Simulation summary

| Crystal | Symmetry | Case | Method | Remark | Ionization energy [eV] |
|---|---|---|---|---|---|
| Be2HgZnSe4 | Cm | (010) surface, 9.7 Å film | hybrid DFT (HSE06) | - | 6.1 |
| Cs$_2$Se | - | (010)-oriented film, about 10 Å thick, with Rb for the outermost Cs | hybrid DFT (HSE06) | - | 3.4 |
| Zn2SiF8 | C2/m | (010) surface, 9.7 Å film | hybrid DFT (HSE06) | - | 10.1 |
| LuVO$_4$ (0 0 1) | P2/c | 7.6 Å film | hybrid DFT (HSE06) | - | 8.4 |
| HfSn$_4$SSe$_9$ | - | two-dimensional crystal | mBEEF | doubtful | 6.4 |
| CaBiS$_2$Br (1 1 0) | C2/m | 7.7 Å film | DFT-LDA | - | 6.2 |
| ordered CaZnSi$_{0.5}$Ge$_{0.5}$ (11$\bar{2}$0) | P$\bar{6}$m2 | 4.2 Å film | HSEsol | - | 3.4 |
| Fr$_2$MoOCl$_5$ (1 0 0) | I4mm | 3.6 Å film | BEEF-vdW | - | 5.6 |
| SrZnAsF | - | (100)-oriented film, about 8 Å thick, with Sb for the outermost As | DFT (r2SCAN) | - | 3.3 |
| HfH$_2$Se$_2$ (1 1 0) | C2/m | 13.2 Å film | DFT (PBEsol) | - | 6.2 |
| Ce$_2$N$_2$Se (10$\bar{1}$1) | P$\bar{3}$m1 | 6.1 Å film | hybrid DFT (HSE06) | - | 2.9 |
| ordered GaAs$_{0.6}$Sb$_{0.4}$ (1 0 0) | I$\bar{4}$m2 | 6.2 Å film | HISS | - | 5.3 |
| ullmannite-type IrSbS (0 0 1) | - | 9.0 Å film | DFT (r2SCAN) | - | 5.0 |
| HfPt$_2$S$_3$Se$_3$ | - | two-dimensional crystal | DFT (PBEsol) | doubtful | 5.5 |
| MgS$_2$ (11$\bar{2}$0) | R$\bar{3}$m | 9.8 Å film | DFT-LDA | - | 5.0 |
| TeSe$_2$ | - | Bi$_{\mathrm{Te}}$ center in a sheet, 1 in 12 | DFT (PBEsol) | - | 5.2 |